r2SCAN run on monoclinic Ba₂Sr(BO₃)₂ (C2/m), absolute temperature 300 K finished: 50% thermal conductivity accumulation frequency = 46 cm⁻¹, 90% thermal conductivity accumulation frequency = 171 cm⁻¹